Calculated properties

With r2SCAN + spin-orbit coupling, we obtain for Cu3SbS3 [No. 19] (remark: The undoped crystal's own electrons and holes change the coefficient by 10 μV/K or more up to 10¹⁸ per cm³ at 900 K, and the second set's often at heavier doping and lower temperature too. Those values hang on the gap, and on giving electrons and holes the same relaxation time. r2SCAN usually makes a gap too narrow. HSE06 gives these bands a gap of 1.93 eV) an undoped electrical conductivity over relaxation time at 600 K of 0.00011 ×10¹⁸ per Ω m s and an undoped electrical conductivity over relaxation time at 900 K of 0.0084 ×10¹⁸ per Ω m s. With HSE06 + spin-orbit coupling, we obtain for Sc2S3 [No. 70] an a-axis electrical conductivity per relaxation time σ/τ of the undoped material at 900 K of 5e-05 ×10¹⁸ per Ω m s, an intrinsic σ/τ along b at 900 K of 5.2e-05 ×10¹⁸ per Ω m s and an intrinsic c-axis conductivity normalised by the relaxation time τ at 900 K of 4.3e-05 ×10¹⁸ per Ω m s.